When cubic RuIr3Sn8 in Pm-3m, no. 221 is calculated with r²SCAN, the average volume per atom is 21.4 Å^3/atom.